DFT results

formula  space group  functional  result
La2Ga3Sn3  Pmmm  r2SCAN meta-GGA  states at Fermi level with spin-orbit coupling 0.45 per eV per atom
Ag4Au5Sn  P4/mmm  r2SCAN meta-GGA  states at Fermi level with spin-orbit coupling 0.28 per eV per atom
FeRuRhSn  F-43m  r2SCAN meta-GGA  states at Fermi level with spin-orbit coupling 0.50 per eV per atom
HfNi4B4  P4_2/nmc  r2SCAN meta-GGA  states at Fermi level with spin-orbit coupling 0.45 per eV per atom; cohesive energy with spin-orbit coupling 5.87 eV/atom
BaNiAuSn2  P4/nmm  r2SCAN meta-GGA  states at Fermi level with spin-orbit coupling 0.51 per eV per atom
Zr4SnAsN2  P-6m2  r2SCAN meta-GGA  states at Fermi level with spin-orbit coupling 0.32 per eV per atom
Y4C2SbS  P-6m2  r2SCAN meta-GGA  states at Fermi level with spin-orbit coupling 0.15 per eV per atom
Tl6PuO12  R-3  r2SCAN meta-GGA  states at Fermi level with spin-orbit coupling 0.22 per eV per atom
U3Pt4Ga2  C2/m  r2SCAN meta-GGA  states at Fermi level with spin-orbit coupling 0.74 per eV per atom
LaPtAuGa2  P4/nmm  r2SCAN meta-GGA  states at Fermi level with spin-orbit coupling 0.50 per eV per atom
ScIrGa4  Cmcm  r2SCAN meta-GGA  states at Fermi level with spin-orbit coupling 0.31 per eV per atom
Sc4AuSnN  Cmcm  r2SCAN meta-GGA  states at Fermi level with spin-orbit coupling 0.53 per eV per atom
Hf4InSnN2  P-6m2  r2SCAN meta-GGA  states at Fermi level with spin-orbit coupling 0.37 per eV per atom
Y2Au3Al5  Cmc2_1  r2SCAN meta-GGA  states at Fermi level with spin-orbit coupling 0.29 per eV per atom
Y2ScPt3Si4  P-4m2  r2SCAN meta-GGA  states at Fermi level with spin-orbit coupling 0.33 per eV per atom; cohesive energy with spin-orbit coupling 5.72 eV/atom
LaPdPt2Ga2  P-3m1  r2SCAN meta-GGA  states at Fermi level with spin-orbit coupling 0.33 per eV per atom